ordered BaSe0.25Te0.75 in Cmmm | r2SCAN meta-GGA | directional harmonic mean hole mass ⟨1/mh*⟩⁻¹ 0.457 m₀ | polycrystalline shear modulus in the Voigt-Reuss-Hill approximation 18.98 GPa | VRH Young's modulus 47.63 GPa | Voigt-Reuss-Hill Poisson ratio ν_VRH 0.255 | polycrystalline longitudinal sound velocity 3.405 km/s | transverse sound velocity vt of the polycrystalline aggregate 1.953 km/s
HfSiC2 in Pmc21, (010) surface, 18.6 Å film | revTPSS | electron affinity (EA) 3.3 eV
Ga10 La2 Pd1, slab model of the (101) surface, ~13 Å thick, indexed on the ordered crystal's axes | HSE06 hybrid DFT | electron work function 4.1 eV
Cd3Zn2S2Te3 in R3m, (11-20) surface, 6.4 Å film | HSE06 hybrid DFT | ⟨dNN⟩ 2.535 Å | film thickness t from the outermost nuclear positions 5.133 Å | shortest interatomic distance 2.272 Å